lishizhenite (ZnFe2(SO4)4·14H2O): theory against experiment

### Density
| source | value | notes |
|---|---|---|
| r2SCAN+U+rVV10 | 2.32 g/cm³ | calculated |
| measured | 2.201 g/cm³ | lishizhenite, from unit cell |